Mg2SnSiN4 [C2] (at 8 GPa) was studied in r2SCAN, where its cell length a equals 9.913 Å, its length of lattice vector b equals 4.636 Å, its unit-cell edge length c equals 9.129 Å, its theoretical density equals 4.497 g/cc, its average nearest-neighbor distance ⟨dNN⟩ equals 1.867 Å and its minimum first-shell coordination distance d_min of Mg equals 2.021 Å.

Within PBEsol, Ta3VC4 [P21/m, monoclinic] (+1% (001) biaxial strain) is found to have a cell length a of 5.413 Å, a length of lattice vector b of 3.129 Å, a unit-cell edge length c of 10.18 Å, a theoretical density of 12.55 g/cc, an average nearest-neighbor distance ⟨dNN⟩ of 2.166 Å and a minimum first-shell coordination distance d_min of C of 2.093 Å.

Within PBE, ordered Ta0.5Nb0.5C [P4/mmm, tetragonal] is found to have a cell length a of 3.167 Å, a unit-cell edge length c of 4.477 Å, a theoretical density of 11.01 g/cc and an average nearest-neighbor distance ⟨dNN⟩ of 2.239 Å.

Within PBEsol, SnGeSi4 [Imm2, orthorhombic] is found to have a cell length a of 3.992 Å, a length of lattice vector b of 3.998 Å, a unit-cell edge length c of 16.98 Å, a theoretical density of 3.721 g/cc, an average nearest-neighbor distance ⟨dNN⟩ of 2.421 Å and a minimum first-shell coordination distance d_min of Sn of 2.546 Å.

SnCSi2O8 [C2] (-1.5% biaxial strain in the (010) plane) was studied in PBE, where its cell length a equals 6.470 Å, its length of lattice vector b equals 6.579 Å, its unit-cell edge length c equals 7.021 Å, its theoretical density equals 3.499 g/cc, its average nearest-neighbor distance ⟨dNN⟩ equals 1.565 Å and its minimum first-shell coordination distance d_min of Sn equals 1.959 Å.

VSn2S6 [P-3m1, trigonal] (-2% (0001) biaxial strain) was studied in PBE+D3(BJ), where its cell length a equals 3.479 Å, its unit-cell edge length c equals 17.30 Å, its theoretical density equals 4.402 g/cc, its average nearest-neighbor distance ⟨dNN⟩ equals 2.492 Å, its minimum first-shell coordination distance d_min of S equals 2.409 Å and its d_max from S to its first coordination shell equals 2.534 Å.

Ca4ZnO5 [I4/mmm, tetragonal] ([001] axis strained uniaxially by -1.5%) was studied in PBE, where its cell length a equals 3.398 Å, its unit-cell edge length c equals 23.14 Å, its theoretical density equals 3.801 g/cc, its average nearest-neighbor distance ⟨dNN⟩ equals 2.252 Å, its minimum first-shell coordination distance d_min of O equals 2.151 Å and its d_max from O to its first coordination shell equals 2.433 Å.

PdReSe4 [P3m1, trigonal] (external pressure of 0.5 GPa) was studied in rev-vdW-DF2, where its cell length a equals 3.578 Å, its unit-cell edge length c equals 11.26 Å, its theoretical density equals 8.090 g/cc and its average nearest-neighbor distance ⟨dNN⟩ equals 2.525 Å.

Zr3CN2 [C2/m] was studied in PBE, where its cell length a equals 17.01 Å, its length of lattice vector b equals 3.278 Å, its unit-cell edge length c equals 5.683 Å, its theoretical density equals 6.973 g/cc, its average nearest-neighbor distance ⟨dNN⟩ equals 2.302 Å and its lattice angle β of the conventional cell equals 109.4 °.

Within PBEsol, ordered TiSi0.75Ge0.25 [P2/m, monoclinic] (external pressure of 10 GPa) is found to have a cell length a of 4.076 Å, a length of lattice vector b of 3.564 Å, a unit-cell edge length c of 7.471 Å, a theoretical density of 5.330 g/cc, an average nearest-neighbor distance ⟨dNN⟩ of 2.571 Å and a minimum first-shell coordination distance d_min of Si of 2.552 Å.

When Cs2TeI6 (Fm-3m) is measured, a = 11.7 Å (K2PtCl6 type, X-ray powder diffraction) and the density is 4.7 g/cm³ (cubic). Within r2SCAN, cesium hexaiodotellurate [Fm-3m, cubic] is found to have a cell length a of 11.89 Å, a theoretical density of 4.560 g/cc and an average nearest-neighbor distance ⟨dNN⟩ of 3.234 Å.

BiFe2SbO6 [Cm, monoclinic] (+2% (100) biaxial strain) was studied in PBE, where its cell length a equals 5.407 Å, its length of lattice vector b equals 5.488 Å, its unit-cell edge length c equals 10.14 Å, its theoretical density equals 5.985 g/cc, its average nearest-neighbor distance ⟨dNN⟩ equals 1.969 Å and its minimum first-shell coordination distance d_min of Sb equals 2.055 Å.